DFT results

intermetallic Sr6NiZn (Amm2)
functional: r2SCAN meta-GGA
μ_Ni: 0.07 μ_B

intermetallic Zr2IrAl3 (P63/mmc)
functional: r2SCAN meta-GGA
μ_Zr: 0.38 μ_B
μ_Ir: 0.14 μ_B